Formula	Space group	Functional	Result
W2NiPt8	C2/m	DFT-r2SCAN	W-5d N(E_F) per eV per W atom 1.05; Ni-3d N(E_F) per eV per Ni atom 1.17; Pt-5d N(E_F) per eV per Pt atom 0.65
Tl3Mn2SnBr9	P-3m1	r2SCAN+U+rVV10 shifted to the HSE06 gap	n_⊥c (λ = 589 nm) 2.24; refractive index for 589 nm light polarised parallel to the c-axis 2.28
Na2Zn2TeO6	C2/m	DFT-r2SCAN	second-order elastic constant C44 30.6 GPa; second-order elastic constant C55 30.5 GPa; second-order elastic constant C66 63.0 GPa; second-order elastic constant C15 4.7 GPa; second-order elastic constant C25 1.6 GPa; second-order elastic constant C35 -2.0 GPa
Y4AuSe2S	P2/m	DFT-r2SCAN	4d orbital population per Y atom (occupied states) 2.1; normalized first moment of the occupied Y 4d projected density of states about E_F -3.09 eV; 5d orbital population per Au atom (occupied states) 9.5; normalized first moment of the occupied Au 5d projected density of states about E_F -5.40 eV; 4p orbital population per Se atom (occupied states) 4.6; normalized first moment of the occupied Se 4p projected density of states about E_F -4.69 eV